Calculated properties

formula & symmetry & case & method & result \\
\hline
MnCd15As32 & I222 & - & r2SCAN & largest atomic spin magnetic moment 4.481 μB \\
(100) AgSr$_{8}$ surface & I4/mmm, no. 139 & 13.7 Å slab & optB88-vdW & workfunction 2.57 eV \\